We ran PBEsol ΔSCF on r2SCAN geometries on a Se-on-As substitution in ZB gallium(III) arsenide (charge +1, atom: As with 4 Ga at 2.43 to 2.47 Å, 4.0 Å from the defect) (remark: such values missed their lab check; one k-point can split like atoms by about 0.3 eV) and found that its ΔE_B(As 3d) relative to the perfect crystal is 0.26 eV.